Sc2TeSe3 in P1, -3% biaxial strain in the (010) plane / PET-OMat-S (machine-learned potential) / energy relative to the unstrained structure 9.415 meV per atom / avg. in-plane stress (+ = tension) -1.972 GPa
Zr$_{2}$Te$_{3}$SeCl$_{4}$ in Cm, +3% shear strain between [100] and [010] / PBEsol (remark: doubtful: it relaxed to a cell whose proportions differ from the given one's by over 8%) / calculated band gap 0.30 eV
Ti3VC2As2 in P3m1 / PET-OMAD-S (machine-learned potential) / VRH shear modulus G 101.6 GPa / Hill-averaged Young's modulus 255.3 GPa / elastic stiffness c11 269.2 GPa / elastic stiffness c12 112.0 GPa / elastic stiffness c13 133.3 GPa / elastic stiffness c33 279.4 GPa
AgSn$_{2}$ in Fm$\bar{3}$m, -1.6% biaxial strain in the (111) plane / vdW-DF (remark: doubtful) / ⟨v$_{F}$⟩ 9.781 10⁵ m/s / energy relative to the unstrained structure -4.118 meV per atom
Pb$_{7}$Si$_{3}$ in R3m / optB86b-vdW / N(E) within ~0.2 eV of E$_{F}$ 0.468 states/eV per atom
AgZn2AlS3O in Cm / r2SCAN / density 4.352 g/cm3 / mean nearest-neighbour distance 2.096 Å / lattice parameter a 7.659 Å / b-axis length 7.504 Å / length of lattice vector c 6.182 Å / interaxial angle β in the conventional cell 125.8 degrees
Pt$_{5}$AgP in P4/mmm / LDA (remark: doubtful: it includes the strain energy of another functional's geometry) / formation energy -0.18 eV atom⁻¹
Cs2PtCl2Br2 in Pmm2, -1% biaxial strain in the (001) plane / HISS / calculated minimum direct band gap 4.119 eV / energy relative to the unstrained structure 0.570 meV per atom / avg. in-plane stress (+ = tension) -0.230 GPa